Computed values

TM run on trigonal ordered Hf0.5Zr0.5TaTe4 [P-3m1] finished: N(E) within ~0.4 eV of EF = 0.475 states/eV per atom
r²SCAN+rVV10 run on hexagonal Al1 C2 Mn4 Sn1 [P-6m2], neutral aluminum-site vacancy, 32-atom cell, from the pure elements (remark: not the ground state) finished: defect formation energy = 2.34 eV
DFT (r2SCAN) run on monoclinic F3 Ge1 K1 [P21/m], (0 1 0)-oriented surface, 11.2 Å film finished: theoretical bandgap energy = 4.70 eV
optB88-vdW run on Ti2IrRh9 [P4/mmm] finished: N(E) within ~0.4 eV of EF = 0.920 states/eV per atom
OFR2 run on orthorhombic Bi1 Fe1 O4 [Cmmm], neutral oxygen-site vacancy (4-fold site), 24-atom cell, from the pure elements (remark: doubtful: it includes the strain energy of another functional's geometry) finished: defect formation energy = 0.34 eV
DFT (r2SCAN) run on hexagonal Ir1 N3 Sr3 [P63/m], (0001)-oriented surface, 10.5 Å film finished: N(E) within ~0.2 eV of EF = 0.823 states/eV per atom
PET-MAD-S 1.6 (machine-learned potential) run on monoclinic Al1 Au1 S2 [P2/c] finished: average volume per atom = 18.8 Å3/atom
rev-vdW-DF2 run on orthorhombic copper metasilicate (CuSiO3) [Pmma], phosphorus dopant on a silicon site, 25% P (remark: not the ground state) finished: cell spin magnetic moment = 3 μB, highest spin moment of any atom = 0.513 μB
r²SCAN+D3(BJ) run on monoclinic bismuth disulfide (BiS2) [C2/m], antimony dopant on a bismuth site (site 1 of 2), 1 in 12 finished: substitution energy E_sub = 0.36 eV
r²SCAN+D3(BJ) run on monoclinic tritin tetroxide (Sn3O4) [P21/c], 2D slab, 2 layers finished: direction-averaged hole mass mh (harmonic mean) = 0.778 m_0
hybrid DFT (HSE06) run on Al1 Ga3 Zr3, (100)-oriented film, about 10 Å thick (on the ordered crystal's own axes), with Cd for the outermost Al finished: N(E) within ~0.2 eV of EF = 0.428 states/eV per atom
SG4 run on MgCd4Te5 [R3m], (11-20) surface, 6.9 Å film (remark: doubtful: it includes the strain energy of another functional's geometry) finished: surface energy per unit area = 0.27 J m-2
DFT (PBEsol) run on TiRuRhZn [P4mm] finished: Debye temperature (elastic) = 422.9 K
optB88-vdW run on rhombohedral Sc7 Se12 Te2 Y7 [R3], far pair (remark: doubtful: it includes the strain energy of another functional's geometry) finished: energy of the pair relative to the two isolated defects = -0.057 eV
DFT (PBEsol) run on In2Ga4Te5Se, neutral Te vacancy (site 5 of 5) in a sheet, 36-atom cell (remark: doubtful) finished: ionization potential (IP) = 5.17 eV
GAM run on trigonal Mo1 N2 Ta3 [P3m1], sulfur dopant on a nitrogen site (next to 6 Ta), 1 in 8 finished: N(E) within ~0.4 eV of EF = 0.573 states/eV per atom